First-principles data

CeNaTe2 (I41/amd) by r²SCAN => site magnetic moment (max.) 1.04 μ_B
Ga2CdGeN4 (I-4) by r2SCANh => mean atomic volume 12.1 Å³ per atom
Pt2MgTm (Fm-3m) by PBE (remark: 4f moments left out) => total magnetic moment per atom 0.00 Bohr magnetons per atom
Cs2PtSb2 (Cmmm) by r²SCAN (remark: the magnetic order is undecided) => site magnetic moment (max.) 0.17 μ_B, μ0M 0.00 T, absolute spin polarisation at the Fermi level 0.0 %, energy of the lowest non-ferromagnetic order relative to the ferromagnetic state -3 meV per magnetic atom